We ran rev-vdW-DF2//r²SCAN+rVV10 on aniline adsorbed on hydroxylated α-Al2O3(0001), with 15.3 bridging OH per nm² (coverage 0.73 per nm², intact) (remark: not checked against measurements) and found that its E_ads (negative for stable adsorption) is -0.65 eV. When pyridine adsorbed on hydroxylated monoclinic HfO2(-111), with 2.3 terminal OH and 2.3 bridging OH per nm² (non-dissociative adsorption, θ = 0.76 nm⁻²) is calculated with rev-vdW-DF2//r²SCAN+rVV10 (remark: not checked against measurements), the E_ads (negative for stable adsorption) is -1.29 eV. We ran RPBE-D3//r²SCAN+rVV10 on SiH2(NEt2)2 adsorbed on amorphous SiO2 with 4.1 OH per nm² (non-dissociative adsorption, θ = 0.69 nm⁻²) (remark: the same calculation in r2SCAN+rVV10 missed its lab check; one small patch, and a learned potential made the glass; the surface is metastable, as it has a lower form) and found that its E_ads (negative for stable adsorption) is -1.12 eV. When H2S adsorbed on Si(100)-(2×1), with one H on each dimer atom (coverage 0.85 per nm², intact) is calculated with rev-vdW-DF2//r²SCAN+rVV10 (remark: not checked against measurements), the E_ads (negative for stable adsorption) is -0.19 eV. When SiMe3Cl adsorbed on amorphous Si3N4 with 4.3 NH2 and 4.3 NH per nm² (non-dissociative adsorption, θ = 0.86 nm⁻²) is calculated with HSE06-D3//r²SCAN+rVV10 (remark: not checked against measurements; one small patch, and a learned potential made the glass; the surface is metastable, as it has a lower form), the E_ads (negative for stable adsorption) is -0.63 eV. When BH2OC(CH3)(CHC(CH3)(O)) on Mo(321) is calculated with optB88-vdW//rev-vdW-DF2 (remark: the same calculation in rev-vdW-DF2 missed its lab check), the adsorption energy (negative values indicate binding) is -3.36 eV and the formation energy relative to BH3(g), H2O(g), CH4(g) and H2(g) is 0.12 eV. We ran RPBE-D3//r²SCAN+rVV10 on TiCl4 adsorbed on GaN(0001), with OH on three in four of the top Ga atoms and H2O on the rest (coverage 0.95 per nm², intact) (remark: not checked against measurements; partly dissociated, with a bond stretched by over 18%; the slab has an unscreened polarization field; the surface is metastable, as it has a lower form; a bond of the surface opens) and found that its E_ads (negative for stable adsorption) is -0.84 eV. We ran rev-vdW-DF2 on N2 adsorbed on Ru(0001) precovered with 1.3 PhEt per nm² (1.59 nm² cell, PhEt: ethylbenzene) (remark: this method missed its lab check on clean surfaces) and found that its adsorption energy (negative values indicate binding) is -0.73 eV.